First-principles data

According to r2SCAN+U+rVV10, CoO2 [C2/m] has a B/G of 1.79, a longitudinal sound velocity of 5.22 km/s, a transverse sound velocity of 2.96 km/s, an average acoustic velocity of 3.29 km/s, a Debye characteristic temperature of 456 K and an amorphous limit of the lattice thermal conductivity of 1.3 W/m·K.
At the r2SCAN+rVV10 level, Li2UCl6 [P-31c] shows a zz component of the Cl electric-field-gradient tensor in its principal axis system of 2.13 ×10²¹ V/m², a Cl-site field-gradient asymmetry parameter of 0.22, a magnitude of the Cl quadrupole coupling constant of 4.20 MHz and a position of the highest-frequency peak in the chlorine NQR spectrum of 2.12 MHz.
At the r2SCAN meta-GGA level, Hf3N2 [R-3c] shows a ⟨ε2^inter⟩ (800–2500 nm) of 32.
According to r2SCAN shifted to the HSE06 gap, BiInO4 [P2/c] has a n∞ of 2.35, an ε_inf of 5.54, an optical constant n at 589 nm of 2.45, a birefringence in the long-wavelength limit of 0.092, an optical birefringence at 589 nm of 0.273 and an E_onset (direct absorption, α = 1/μm) of 1.18 eV.